Computed values

Formula; Symmetry; System; Functional; Remark; Result
amorphous In-Ga-Zn-O (In:Ga:Zn = 5:1:3); -; "In atom (neighbours O at 2.13, 2.23, 2.24, 2.25, 2.26 and 2.29 Å; nearest metal Ga at 3.34 Å; 2.57 Å from the defect) at interstitial H (charge +1; as a hydroxyl; nearest metals In at 2.6 Å, Zn at 2.6 Å, In at 2.6 Å, In at 2.6 Å and In at 2.7 Å)"; r2SCAN; "such values missed their lab check, which had only other elements; a learned potential made the glass"; "¹¹⁵In quadrupole coupling C_Q (eQV_zz/h) 130 MHz; electric-field-gradient (EFG) asymmetry η 0.17"
lead monotelluride; Fm-3m; cleavage along the (110) plane, cut between atomic planes 2.31 Å apart, with Pb and Te outermost on both sides; r2SCAN; -; "cohesive stress at a rigid separation of 1.05 Å 4.78 GPa; cohesive stress at a rigid separation of 1.4 Å 3.66 GPa; cohesive stress at a rigid separation of 1.9 Å 2.27 GPa; cohesive stress at a rigid separation of 2.6 Å 1.03 GPa; cohesive stress at a rigid separation of 3.6 Å 0.32 GPa"
gallium(III) antimonide; -; fluorine replacing antimony (F_{Sb}), neutral, F relaxed off the site, like an interstitial beside a vacancy; r2SCAN; -; "smallest eigenvalue of the on-site force-constant matrix of F 1.4 eV/Å²; middle eigenvalue of the on-site force-constant matrix of F 2.2 eV/Å²; on-site force constant of F along the stiffest direction 4.8 eV/Å²"
bare (010) surface of NiSi (space group Pnma, b < a and b < c); -; "surface Ni atom (bonded to 5 Si, and to C and Al of the adsorbate; 0.2 Å above the adsorbate-free surface's top heavy atom) beside intact adsorbed AlMe3, coverage 0.89 per nm²"; r²SCAN on r²SCAN+rVV10 geometries; "the thin slab distorts; the surface is metastable, as it has a lower form; at best metastable, as a reacted form is lower"; "net Bader charge of the nickel atom in the ground state -0.24 e; Bader atomic charge q(Ni) in the core-hole final state, hole charge counted 0.10 e"
aqueous oxidation of the Si-B bond of SiH2(OH)-BH3⁻ (a cluster model of boron-doped silicon) by peracetic acid; -; 3 further explicit waters, etchant at 1 mol/L, one-step oxidation; ωB97M-V/C-PCM//B3LYP-D4; this method missed its lab check; "effective activation Gibbs energy at 25 °C (maximum rise above the lowest preceding minimum, reactants included) 103.4 kJ mol⁻¹; log10 of the pseudo-first-order Eyring rate constant per bond in s⁻¹ at 25 °C and 1 mol/L etchant -5.3"
interstitially B-doped Σ9 (114)[1-10] symmetric tilt GB of bcc Mo; -; one B atom per 0.21 nm² of boundary, pulled along its normal at 0 K with the lateral lattice held, 36-site bicrystal 4.5 Å across at its narrowest with boundaries 14 Å apart, strain counted from the clean bicrystal's length, tension positive; PBEsol; -; "tensile stress at 18% strain 38.7 GPa; tensile stress at 21% strain 40.7 GPa; tensile stress at 24% strain 41.8 GPa; tensile stress at 24.75% strain 41.9 GPa"
Cu(hfac)(cod) adsorbed on Cu(111); -; cod: 1,5-cyclooctadiene, hfac: hexafluoroacetylacetonate; detailed balance with unit sticking on optB88-vdW//rev-vdW-DF2; "the same calculation in rev-vdW-DF2 missed its lab check on binding energies; some starts fell apart, so it may be short-lived"; "lg(k_des/s⁻¹) at T = 200 °C 4.1; lg(k_des/s⁻¹) at T = 300 °C 6.5; lg(k_des/s⁻¹) at T = 400 °C 8.1"
reaction Si2HCl5(g) + e⁻ → SiCl3⁻(g) + SiHCl2(g); -; parent molecule: pentachlorodisilane; ωB97M-V//ωB97X-D3(BJ); not checked against measurements; thermochemical threshold at 0 K 0.29 eV
gallium mononitride; P63mc; substitutional Sc solute on the Ga site at the (0001) growth fault (I1), charge 0; PBEsol on r²SCAN geometries; not checked against measurements; "ΔE_seg (site adjacent to the fault plane, nearest position, negative = segregation favored) 0.014 eV; minimum segregation energy among sites near the fault, negative if attractive 0.003 eV"
the gas-phase reaction CoCp(cod) → Co(cod) + Cp; -; cod: 1,5-cyclooctadiene; CCSD(T)//PBE0-D3(BJ); "not checked against measurements; the program warned about an electronic state"; bond-breaking enthalpy at 298 K 485.7 kJ mol⁻¹
formation of CH3O* and H* from CH3OH* on the Ru(0001) slab with EtCp preadsorbed at a surface density of 1.3 nm⁻²; -; 1.59 nm² cell; harmonic transition-state theory on r²SCAN+rVV10//rev-vdW-DF2; "the same calculation in rev-vdW-DF2 missed its lab check on clean surfaces' barriers; any barrier to entering the layer is left out"; log10 of the unblocked reaction probability per gas-surface encounter at 300 °C (no blocking by the layer) -0.4
gaseous Ti(NEtMe)3; -; name: tris(ethylmethylamido)titanium; ωB97M-V//ωB97X-D3(BJ); -; "titanium 3d content of the orbital vacated by vertical electron removal 77 %; titanium 4s content of the orbital vacated by vertical electron removal 15 %; root-mean-square orbital radius r_rms of the electron removed by vertical ionization 1.3 angstrom"
bulk InAs (F-43m) in which 3.12% of the indium sites are occupied by thallium (impurity density 5.6×10²⁰ cm⁻³); -; periodic array of neutral dopants, at the undoped r2SCAN+rVV10 lattice, no spin-orbit coupling; r2SCAN; not checked against measurements; "VBM shift upon doping, with host-core alignment 0.014 eV; VBM spectral weight 100 %; Tl share of the VB edge 1.0 %; doping-induced conduction band edge shift (aligned at the host cores) -0.039 eV; unfolded spectral weight of the conduction band minimum 99 %; Tl character of the CBM 2.4 %"
antiferrodistortive strontium titanium trioxide; -; titanium-site vacancy (V_{Ti}), charge -3, spin 1/2, about C1 symmetry, nucleus: O with 2 Ti at 1.97 to 2.07 Å and 3 Sr at 2.70 to 2.80 Å, 2.33 Å from the atom with the most spin; r²SCAN on HSE06 geometries; "this charge is never the stable one; some of the distortion may be the host's own; in a test radical the isotropic part was over 25% off the all-electron value"; "¹⁷O isotropic hyperfine coupling constant -60.5 MHz; axial component of the ¹⁷O hyperfine tensor, (A∥ − A_iso)/2 -46.6 MHz"
Si3N4(0001) (β phase) covered by NH2 at 6.0 per nm² and NH at 6.0 per nm²; -; etch step (*N)2(*NH)Si(NH2) + HF(g) + NH3(g) → (*N)(*NH)SiF(NH2) + *NH + NH3(g) (HF breaking the Si-N back bond (to *N), with NH3 as the proton's relay), 1.50 nm² cell; rev-vdW-DF2//r²SCAN+rVV10; "r2SCAN+rVV10 missed its lab check on barriers; a better way to the gas may need less"; overall barrier height with desorption, max(E_j − E_i) for state j after state i 1.91 eV
bare Ir(111) facet; -; reaction Hf(NMe2)4 → Hf(NMe2)3* + NMe2* (dissociative adsorption), 1.02 nm² cell; r²SCAN+rVV10; not checked against measurements; "E_ads before reaction (negative = bound) -4.11 eV; energy change on going from the separated reactants to the product -3.57 eV; reaction energy ΔE, separated reactants → product, at the most favorable site found -3.97 eV"
CH2CHCHCHO* + O* → CH2CHCHCO* + OH* on Rh(111); -; -; harmonic transition-state theory on RPBE//rev-vdW-DF2; -; "log10 k_fwd (s⁻¹ per site, unit coverages) at 200 °C -0.6; log10 k_fwd (s⁻¹ per site, unit coverages) at 300 °C 1.8; log10 k_fwd (s⁻¹ per site, unit coverages) at 400 °C 3.5; log10 of the reverse rate constant in s⁻¹ at 300 °C, per site at unit coverages 1.9"
4H-SiC; P63mc; As on Si's site next to a vacancy of Si, 4H polytype, charge -1, spin 1, on the quasi-cubic site of Si and the quasi-cubic site of Si, about C1 symmetry; r²SCAN on HSE06 geometries; -; "total arsenic spin population 0.00 electrons; total carbon spin population 1.91 electrons; total silicon spin population 0.09 electrons"
ruthenium monoaluminide; Pm-3m; random vacancies on the Ru sublattice, 6.1 per 100 lattice sites, or 12% of the Ru sites; r²SCAN on PBEsol geometries; -; density of states at the Fermi level 0.71 states/(eV atom)
gas-phase reaction cyclo[CH(CH2CH3)CH2CH2CH2CH2] → cyclo[C(CH2CH3)CH2CH2CH2CH] + H2; -; -; RPBE//PBE0-D3(BJ); not checked against measurements; 298 K enthalpy of reaction 79.4 kJ mol⁻¹
(2×1) reconstruction of clean Si(001); -; "band of the Sn-H stretch of SnH3 bonded to Si (the higher in wavenumber of 2 such; one mode per cell) at the reacting site after the step SnH4(g) → SnH3* + H* (at the two atoms of one dimer (bare Si and bare Si)), 2.4 nm² cell"; r²SCAN+rVV10; the product may have lower forms; "average length of the bonds undergoing the stretching vibration 1.710 angstrom; longitudinal Cartesian force constant between the bonded atoms 12.7 eV/Å²"
rutile tin(IV) oxide; P42/mnm; calcium replacing tin (Ca_{Sn}), charge -2, no free-carrier scattering, 1e20 defects/cm³, averaged over directions; PBEsol (partly with r²SCAN force constants) + T-matrix and Boltzmann transport; "the same calculation in r2SCAN missed its lab check on dopants that give free carriers; the defect's scattering is probably a little low"; "lattice contribution to the thermal conductivity at 200 K 46.8 W/m·K; lattice contribution to the thermal conductivity at 400 K 23.0 W/m·K; lattice contribution to the thermal conductivity at 600 K 15.2 W/m·K"
free-standing (001) slab of polar orthorhombic (Pca21) ZrO2 with 2 cation layers; -; polar axis c, in-plane lattice relaxed, with areas as cut, bare, faces named by its polarization as cut; r²SCAN+rVV10; "not checked against measurements; the film left that phase as it relaxed, and what it became depends on the search"; distance between cation planes 1 and 2, counting from the positively polarised side 2.414 angstrom
amorphous InGaZnO4 of low density (5.24 g/cm³); -; "In atom (bonded to 5 O; to 6 O without the defect; 3.55 Å from the defect) at an O vacancy holding two H (charge 0; as two H on metals; the missing O was bonded to 2 Ga and 1 Zn; nearest metals Ga at 1.7 Å, Ga at 1.9 Å, Zn at 3.4 Å, In at 3.9 Å and Ga at 4.1 Å)"; r2SCAN; "such values missed their lab check, which had only other elements; a learned potential made the glass; the sign means little, as η is near 1"; "¹¹⁵In quadrupole coupling C_Q (eQV_zz/h) -208 MHz; electric-field-gradient (EFG) asymmetry η 0.93"